Calculated properties

Crystal  Space group  Theory  Result
Cs2SrTl4Bi2  I4/mmm  GGA-PBE  ρ_calc 6.77 g/cm³; formation energy with respect to competing phases 45 meV per atom; cohesive energy per atom 2.09 eV per atom
rhombohedral lanthanum oxide fluoride  #166  HSE  calculated Eg^dir 5.86 eV
CsC₈P  #62  a learned potential, on a structure that the potential relaxed and DFT didn't  mean atomic volume of the structure optimised with a machine-learned potential and not with DFT 14.72 Å³/atom; MLFF formation energy E_form of the MLFF-optimised structure without DFT re-optimisation -0.026 eV per atom; ML-potential decomposition energy (negative if stable, structure relaxed by the potential and not by DFT) 88 meV per atom
Na3As  P63/mmc  DD-r2SCANH with spin-orbit coupling  excess of the smallest direct bandgap over the fundamental bandgap at the DD-r2SCANH level 0.00 eV
LiBN₂H₆  #1  HSE  formation enthalpy -0.46 eV per atom
Cr₃Sb₂AsO₁₂  #65  r2SCAN+U  formation enthalpy -1.90 eV per atom
CrO (chromous oxide)  #131  r2SCAN+U  degree of spin polarisation of a current flowing in the best direction 0.0 %; maximum altermagnetic spin splitting 0.00 eV; average altermagnetic spin splitting 0.000 eV; energy gain of the most stable altermagnetic configuration over the lowest non-altermagnetic one -226.0 meV per magnetic atom
AgPbI3  P21/m  r2SCAN+rVV10  total magnetic moment per atom 0.00 μ_B/atom